DFT (r2SCAN) predicts that RbTiSe2 in #15 (remark: doubtful) has a mh* (harmonic average over directions) of 3.982 mₑ.
DFT (r2SCAN) predicts that La5KS8 in #82 has a mh* (harmonic average over directions) of 0.763 mₑ.